Simulation summary

[PBE] Si4C2SnGe [Pm], 1 + 1 superlattice: mean Ge–neighbor distance (3 nearest neighbors) = 2.097 Å, mean Sn–neighbor distance (3 nearest neighbors) = 2.234 Å